r2SCAN+U predicts that MnV3O8 (C2) has a shear modulus of elasticity of 9.0 GPa, a Young modulus of 15.3 GPa, a Poisson ratio of -0.15, a calculated density of 2.03 g/cm3, a bulk modulus of 3.4 GPa and a Ranganathan–Ostoja-Starzewski anisotropy index of 1.3.